* the reactant complex of the gas-phase silylation IrCl3 + Si2H6 → Ir(SiH3)Cl2 + SiH3Cl, triplet: ωB97X-D3(BJ) Ir-Cl bond length (bond that breaks during the reaction) 2.27 Å, Ir-Cl Mayer bond order (bond broken by the reaction) 0.87, distance between the two Si atoms of the breaking bond 2.45 Å, Mayer bond order of the breaking Si–Si bond 0.72, distance between the Ir and Si atoms that become bonded in the reaction 2.31 Å, Mayer bond order (MBO) of the Ir–Si bond created during the reaction 0.67
* (101) face of alpha-cristobalite SiO2 with 2.4 O-bound trimethylsilyl groups and 2.4 OH groups per square nanometre, C atom (in C5H2F6O2; bonded to H and 2 C) of reacted hexafluoroacetylacetone (enol) (turned into C6H5F6O2 (with CH3 from the slab, on Si)), coverage 0.61 per nm²: HSE06 ΔSCF on r²SCAN+rVV10 geometries (remark: its lab check passed, but had no case like this; one of several forms of this termination; other products may be lower) C 1s core-electron binding energy (CEBE) from the adsorbate-free substrate's vacuum level on a scale anchored to one measured line 289.64 eV
* isolated neutral Sn–Au atom pair, lowest electronic state found, spin-unrestricted: scalar-relativistic ωB97M-V (remark: unlike r2SCAN's) difference between the numbers of majority- and minority-spin electrons at 0.6 Å 3, difference between the numbers of majority- and minority-spin electrons at 1.2 Å 1
* gas-phase dissociation i-C3F7OCH3 → CH3OC(CF3)2 + F, parent molecule: heptafluoroisopropyl methyl ether: PBE0-D3(BJ)//ωB97X-D3(BJ) (remark: not checked against measurements) 0 K bond dissociation energy 4.53 eV
* Si-terminated C49-TiSi2(021) slab (cell edges a < c < b) with adsorbed CH2CHC: rev-vdW-DF2 net adsorbate charge (Bader partitioning of the electron density) -1.79 e, work-function difference between the surface with and without the adsorbate, one adsorbate per 1.36 nm² -0.27 eV, largest harmonic frequency of the adsorbed species 3003 cm-1
* amorphous oxide with a metal composition of In:Ga:Zn = 2:2:1, O atom (bonded to 1 In, 1 Ga and 1 Zn; to 1 In, 1 Ga and 2 Zn without the defect; 3.99 Å from the defect) at interstitial H (charge +1; as a hydroxyl; nearest metals In at 2.4 Å, In at 2.6 Å, Ga at 2.7 Å, In at 3.1 Å and In at 3.3 Å): LAK on r²SCAN geometries (remark: such values missed their lab check; a learned potential made the glass; includes a lasting rearrangement of the glass) oxygen-17 quadrupolar coupling C_Q 3.20 MHz
* gas-phase ion-pair formation e⁻ + SnEtCl3 → SnEtCl2⁺ + Cl⁻ + e⁻: PBE0-D3(BJ)//ωB97X-D3(BJ) (remark: not checked against measurements) thermodynamic threshold energy at 0 K 7.82 eV
* tetragonal (P42/nmc) ZrO2 with La on 3.12% of the cation sites, Gd on 3.12% of the cation sites and compensating vacancies on 1.56% of the O sites, stress-free, one quasi-random Zr30LaGdO63 cell: HSE06 on r²SCAN+rVV10 geometries (remark: not checked against measurements; 4f levels left out) calculated band gap (counting any defect levels) 5.62 eV
* gas-phase dissociative electron attachment e⁻ + AlCl2(SMe) → AlCl(SMe) + Cl⁻: PBE0-D3(BJ)//ωB97X-D3(BJ) (remark: not checked against measurements) thermodynamic threshold energy at 0 K 1.35 eV
* the gas-phase reaction TiCl3(dmae) → TiCl3 + dmae, dmae: 2-dimethylaminoethoxo: ωB97M-V//PBE0-D3(BJ) (remark: not checked against measurements; unsure, as CCSD(T) disagrees) BDE_298 410.1 kJ mol⁻¹, free energy change ΔG for the reaction at 298 K, 1 bar 346 kJ mol⁻¹, free energy change ΔG for the reaction at 500 K, 1 bar 302 kJ mol⁻¹, free energy change ΔG for the reaction at 700 K, 1 bar 260 kJ mol⁻¹
* SiCl3CH3(ads) on Mo3Si(110) with Si termination: r²SCAN+rVV10//rev-vdW-DF2 (remark: the same calculation in rev-vdW-DF2 missed its lab check) adsorption energy (negative values indicate binding) -0.52 eV, formation energy with CH4(g), SiH4(g), HCl(g) and H2(g) as reference species -3.01 eV
* gaseous [GaMe2(OiPr)]2: PBE0-D3(BJ) permanent electric dipole moment 0.00 D, HOMO level -6.89 eV, calculated frontier orbital energy gap 6.58 eV, ZPE 897.1 kJ mol⁻¹, S°_298 665 J/(mol K), harmonic wavenumber of the strongest infrared band 1157 cm-1